Q: What does r²SCAN+rVV10 give for the etch step (*Si)SiF3 → *SiF + SiF2(g) (SiF2 leaving) on Si(111), with one H on each top Si atom (1.15 nm² cell) (remark: not checked against measurements)?
A: The ΔE_rxn before desorption of the products is 2.12 eV.

Q: What does ωB97M-V//ωB97X-D3(BJ) give for the gas-phase dissociation Se(SH)2 → Se(SH) + SH (remark: not checked against measurements)?
A: The bond dissociation energy at 0 K is 2.14 eV.

Q: What does transition-state theory on optB88-vdW//r²SCAN+rVV10 give for the reaction Ru(tmm)(CO)3 → Ru(tmm)(CO)2* + CO (Ru(tmm)(CO)3 = tricarbonyl(trimethylenemethane)ruthenium) at a full inhibitor layer of 1,3-dimethylimidazol-2-ylidene (bound by IMe + H* → C5H9N2*; 0.7 per nm²) on methyl-functionalized amorphous SiO2 (model of SiOCH) with 2.8 Si-CH3/nm² and 1.4 OH/nm² (1.45 nm² slab cell, gas phase at 10 Pa) (remark: not checked against measurements; one patch of a glass that a learned potential made; the slab may have a lower form; with estimated vibrations)?
A: The Arrhenius activation energy for product desorption into the gas phase at 250 °C is 0.24 eV and the decadic logarithm of the rate constant for release of the gaseous product from the surface in s⁻¹ at 250 °C is 11.7.

Q: What does r²SCAN ΔSCF on r²SCAN+rVV10 geometries give for a surface Si atom (bonded to 4 Ni, and to N of the adsorbate; 0.1 Å above the adsorbate-free surface's top heavy atom) beside adsorbed atomic N on pristine NiSi(010) in the Pnma setting with b as the smallest lattice parameter (0.89 nm⁻² coverage) (remark: its lab check passed, but had no case like this; the thin slab distorts; the surface is metastable, as it has a lower form)?
A: The Si 2p3/2 core-level binding energy (CLBE, Fermi-level reference, aligned to one measured peak) is 99.66 eV, the binding energy offset of the silicon 2p3/2 photoemission peak from the substrate's own peak is 0.10 eV, the initial-state component of the Si 2p3/2 binding energy shift with respect to the substrate line is 0.10 eV and the final-state term of ΔEB(Si 2p3/2) relative to the substrate peak is 0.00 eV.

Q: What does TASK on r²SCAN+rVV10 geometries give for As-substituted 2H-WSe2 (P63/mmc, 2.08% of Se replaced, N_As = 6.7×10²⁰ cm⁻³) (periodically doped bulk layered solid, neutral dopants, cell held at the pristine r2SCAN+rVV10 size and shape, no spin-orbit interaction) (remark: the same calculation in HSE06 missed its lab check; the sampled k-points may miss some valleys)?
A: The conductivity effective mass of the undoped host with an equal hole concentration in jellium is 0.817 m₀ and the unscreened plasma energy Ep of the host crystal with the same hole density compensated by jellium instead of dopant ions is 1.06 eV.

Task: estimate the HSE06 result for a cobalt atom occupying a gallium lattice site (CoGa) in GaN (charge -1, spin 3/2, about C3v symmetry, nucleus: Co with 4 N at 2.02 to 2.03 Å, part of the defect and with the most spin) (remark: transition-metal guests' couplings missed their lab check; the orbital term is left out, and may be large).
Answer: ⁵⁹Co HFC principal value Aii of least magnitude -116 MHz, intermediate-magnitude principal value of the ⁵⁹Co hyperfine tensor -116 MHz, largest-magnitude principal value of the ⁵⁹Co hyperfine tensor -123 MHz and ⁵⁹Co isotropic HFC constant (core-electron contribution) -218 MHz

Q: What does rev-vdW-DF2 give for the reaction MoOCl4* + H* → MoOCl3* + HCl* on Si-terminated tetragonal MoSi2(112) (remark: the surface itself rearranges; further bonds break past the saddle)?
A: The stretched Mo-Cl bond length in the TS geometry (bond breaking) is 4.10 Å, the forming Cl-H bond distance at the TS is 1.51 Å, the ν_imag of the transition state (magnitude, slab frozen) is 795 cm⁻¹, the net atomic Bader charges summed over the adsorbate in the transition state is -1.12 e and the zero-point energy correction to the forward activation energy is -0.12 eV.

Task: estimate the TASK on r²SCAN geometries result for the 3C polytype of SiC (F-43m) with phosphorus substituting for 3.7% of the silicon at a dopant density of 1.8×10²¹ cm⁻³ (without spin-orbit coupling, periodic arrangement of neutral dopant atoms, undoped bulk r2SCAN cell dimensions) (remark: not checked against measurements).
Answer: EF − EC (rigid-band approximation, undoped host at the same electron concentration) 0.761 eV and DOS at the Fermi level in the rigid-band approximation (undoped host, same electron density) 4e+21 per eV per cm³

Task: estimate the B3LYP-D4/C-PCM result for TS1 for aqueous H3PO4-assisted Si–O hydrolysis of the SiO2 model cluster Si(OSiH3)2(OCH3)-OSiH3 (3 further explicit waters, etchant at 1 mol/L, associative path; at this point: Si-O forms).
Answer: d(Si–O) for the bond to the leaving group 1.677 Å, magnitude of the imaginary frequency ν‡ 100 cm⁻¹, length of the partially formed Si-O bond 2.342 Å and angle between the forming bond and the leaving-group bond 179 °

Q: What does r²SCAN-D4//PBE0-D3(BJ) give for the gas-phase reaction RuF4 → RuF3 + F (remark: not checked against measurements)?
A: The bond dissociation enthalpy (BDE) at 298 K is 388.4 kJ mol⁻¹.

Task: estimate the optB88-vdW//rev-vdW-DF2 result for HCHO adsorbed on Si-terminated ZrSi2(021) (axes c < a < b) (remark: the same calculation in rev-vdW-DF2 missed its lab check).
Answer: ΔE_ads (negative for stable adsorption) -1.92 eV and formation energy (gas-phase references: CH4, H2O, H2) 0.34 eV

Q: What does PBEsol give for wz-AlN:Ca,Ge with 12.5% Ca and 12.5% Ge as percentages of all cation sites (no applied stress, one SQS realization with cell contents Al36Ca6Ge6N48) (remark: not checked against measurements)?
A: The lattice constant a is 3.197 Å and the cell parameter c is 5.097 Å.

Task: estimate the harmonic transition-state theory on optB88-vdW//rev-vdW-DF2 result for the MoO2F2 + H → MoO2F + HF reaction with all species adsorbed on Mo(110) (remark: the same calculation in rev-vdW-DF2 missed its lab check on barriers; only an estimate, as no saddle converged).
Answer: log10 of the forward rate constant in s⁻¹ at 200 °C, per site at unit coverages -5.5, log10 of the forward rate constant in s⁻¹ at 300 °C, per site at unit coverages -1.9, log10 of the forward rate constant in s⁻¹ at 400 °C, per site at unit coverages 0.6 and log10 of the site-normalized backward rate constant in s⁻¹ at unit coverages, 300 °C 9.2

Task: estimate the ωB97M(2)//PBE0-D3(BJ) result for the gas-phase reaction GeMe3(NMe2) → GeMe3 + NMe2 (remark: not checked against measurements).
Answer: bond dissociation enthalpy (BDE) at 298 K 326.0 kJ mol⁻¹

Task: estimate the r²SCAN+rVV10//rev-vdW-DF2 result for the reaction SiH3SiH* → SiH3* + SiH* on Si-terminated C49-TiSi2(021) (axes a < c < b) (remark: the same calculation in rev-vdW-DF2 missed its lab check).
Answer: energy barrier for the surface reaction from the adsorbed initial state 0.49 eV

Q: What does transition-state theory on optB88-vdW//r²SCAN+rVV10 give for the reaction N-H* + MoO2Cl2 → N-MoO2Cl* + HCl on TiN(111) capped with a complete NH layer in place of the next N layer (0.93 nm² slab cell, gas phase at 10 Pa) (remark: r2SCAN+rVV10 missed its lab check on sticking probabilities; crowded by its periodic images; the adsorbed molecule is an ion)?
A: The log10(net TOF / s⁻¹) at 150 °C, without competing reactions is -2.6, the log10(net TOF / s⁻¹) at 250 °C, without competing reactions is -2.1, the log10(net TOF / s⁻¹) at 350 °C, without competing reactions is -1.8 and the log10(net TOF / s⁻¹) at 450 °C, without competing reactions is -1.6.

Q: What does r²SCAN give for the (211) surface of MgO (Fm-3m) (15.4 Å slab, with a stepped cut in a cell of 5.93 × 7.27 Å, for the outermost Mg atom)?
A: The Bader effective charge Q is 1.63 e and the shortest Mg-O interatomic distance is 1.895 Å.

Task: estimate the ωB97M-V/SMD//B3LYP-D4 with no outer waters result for the reaction [Ni(H2O)6]²⁺ + NH3 ⇌ [Ni(NH3)(H2O)5]²⁺ + H2O in aqueous solution (remark: this method missed its lab check; the method's mean absolute error on like measurements is 8.1 log units).
Answer: log K for binding at 25 °C 6.7 and ΔrG⦵(25 °C) -38.3 kJ mol⁻¹

Q: What does HSE06 give for a tin atom occupying a scandium lattice site (SnSc) in C-type Sc2O3 (Wyckoff 8a site, 6-fold coordinated by O, mean neighbour distance 2.12 Å)?
A: The shortest Sn–O bond length, q = +1 is 2.07 Å, the displacement of Sn from the lattice site in charge state +1 is 0.00 Å, the shortest Sn–O bond length, q = -1 is 2.31 Å and the displacement of Sn from the lattice site in charge state -1 is 0.25 Å.

Q: What does LAK on r²SCAN geometries give for an O atom (bonded to 2 In and 2 Ga at 1.92 to 2.44 Å) in a-InGaZnO (In:Ga:Zn = 2:1:2) (quenched sample no. 1, free of defects) (remark: such values missed their lab check; a learned potential made the glass)?
A: The ¹⁷O quadrupole coupling C_Q (eQV_zz/h) is 2.55 MHz.

Q: What does PBEsol give for wurtzite AlN with Mg on 8.33% of the cation sites and Ti on 8.33% of the cation sites ((0001) film at +1% biaxial strain, one quasi-random Al40Mg4Ti4N48 cell) (remark: not checked against measurements)?
A: The lattice constant a is 3.187 Å and the cell parameter c is 4.942 Å.

Q: What does r²SCAN give for Si on Hf's site in HfN (Fm-3m) (remark: not checked against measurements)?
A: The solution energy of Si relative to bulk Si and bulk Hf is 5.04 eV.

Task: estimate the HSE06 result for Re on C's site in 3C-SiC (F-43m) (remark: spin-orbit coupling matters here, and is left out; less sure for a partly filled d or f shell).
Answer: trap level Et − Ev (2+/+) 0.73 eV, trap depth Ec − Et (2+/+) 1.50 eV, trap level Et − Ev (+/0) 1.77 eV and trap depth Ec − Et (+/0) 0.46 eV

Task: estimate the r²SCAN+rVV10 result for Ru(EtCp)2 adsorbed on bare monoclinic HfO2(-111) (coverage 0.76 per nm², intact).
Answer: deformation energy of the substrate 0.19 eV, energy cost of distorting the adsorbate from its free geometry to its adsorbed geometry 0.08 eV, interaction energy of the deformed adsorbate and surface -1.52 eV and nonlocal dispersion component of E_ads -0.78 eV